Computed values

According to r2SCAN+rVV10 shifted to the HSE06 gap, GaH2N in No. 156 has a n(E ⊥ c) at 589 nm of 1.88 and an index of refraction for c-polarized light (589 nm) of 1.82.

According to r2SCAN+rVV10 shifted to the HSE06 gap, AgAsBa in No. 109 has a n(E ⊥ c) at 589 nm of 3.91 and an index of refraction for c-polarized light (589 nm) of 4.61.

According to r2SCAN shifted to the HSE06 gap, CsF6RhSr in No. 74 has a refractive index at 589 nm for light polarized along a of 1.63, a n (E ∥ b, λ = 589 nm) of 1.58 and an index of refraction for c-polarized light (589 nm) of 1.57.

At the r2SCAN+rVV10 shifted to the HSE06 gap level, NaInSn2Br8 in P2/m shows a n (E ∥ b, λ = 589 nm) of 2.32, an index of refraction at 589 nm along a principal axis tilted 15° from a of 2.37 and a n(589 nm) at 17° from c of 2.44.

At the r2SCAN shifted to the HSE06 gap level, YbMoO4Cl in P-1 shows a refractive index at 589 nm in a direction 50° from the b axis of 1.85, a n(589 nm) at 11° from c of 1.94 and an index of refraction at 589 nm along a principal axis tilted 34° from a of 1.97.

At the r2SCAN shifted to the HSE06 gap level, GaNb2Rh2Sb in No. 122 shows a n(E ⊥ c) at 589 nm of 6.25 and an index of refraction for c-polarized light (589 nm) of 6.02.

At the r2SCAN shifted to the HSE06 gap level, CuO8SmW2 in No. 2 shows a refractive index at 589 nm nearly normal to the ab plane of 2.19, a refractive index at 589 nm in a direction 17° from the b axis of 2.36 and an index of refraction at 589 nm along a principal axis tilted 20° from a of 2.48.

At the r2SCAN shifted to the HSE06 gap level, NiPaRbS3 in No. 63 shows a refractive index at 589 nm for light polarized along a of 3.61, a n (E ∥ b, λ = 589 nm) of 2.66 and an index of refraction for c-polarized light (589 nm) of 4.11.

At the r2SCAN+rVV10 shifted to the HSE06 gap level, NH4N5 (ammonium pentazolate) in No. 54 shows a refractive index at 589 nm for light polarized along a of 1.68, a n (E ∥ b, λ = 589 nm) of 1.52 and an index of refraction for c-polarized light (589 nm) of 1.73.

According to r2SCAN+rVV10 shifted to the HSE06 gap, Cs2O5Rb2Sb2 in No. 8 has an index of refraction at 589 nm along a principal axis tilted 20° from a of 1.81, a n (E ∥ b, λ = 589 nm) of 1.88 and a n(589 nm) at 29° from c of 1.89.

According to r2SCAN+U shifted to the HSE06 gap, CoNi2O6Sb in No. 1 has a refractive index at 589 nm in a direction 45° from the b axis of 2.35, a refractive index at 589 nm in a direction 51° from the b axis of 2.42 and an index of refraction at 589 nm along a principal axis tilted 31° from a of 2.75.

According to r2SCAN+rVV10 shifted to the HSE06 gap, C24H24FeN6O2Se2 in P-1 has an index of refraction at 589 nm along a principal axis tilted 40° from a of 1.57, a n(589 nm) at 44° from c of 1.89 and a refractive index at 589 nm in a direction 26° from the b axis of 2.13.